Computed values

SrCuNiP2 [No. 119] | HSE06 | density of states within about 0.2 eV of the Fermi energy: 0.237 states/eV per atom
beta-ditantalum nitride | r2SCAN | density of states within about 0.2 eV of the Fermi energy: 0.310 states/eV per atom
HfTiMoNi, (110) film, thickness ≈ 9 Å, Fe substituted for the outermost Ni | r2SCAN (remark: doubtful) | density of states within about 0.2 eV of the Fermi energy: 0.851 states/eV per atom | spin polarization P close to the Fermi level: -21.30 % | largest local spin magnetic moment μ_spin: 2.664 μ_B
(010) Au5Zn2Al2 surface [No. 12], film thickness 4.4 Å | PBEsol | density of states within about 0.2 eV of the Fermi energy: 0.352 states/eV per atom
Ta3Mo [No. 129] | LDA | density of states within about 0.2 eV of the Fermi energy: 1.083 states/eV per atom
(110) Pd2ZnIn surface [No. 225], film thickness 6.7 Å | r2SCAN | density of states within about 0.2 eV of the Fermi energy: 0.394 states/eV per atom
Y2PdGe [P21/m], (001) surface, 14.5 Å film | LDA | density of states within about 0.2 eV of the Fermi energy: 0.431 states/eV per atom
(100) LuPtAl surface [No. 62], film thickness 10.0 Å | r2SCAN+SOC (remark: doubtful) | density of states within about 0.2 eV of the Fermi energy: 0.510 states/eV per atom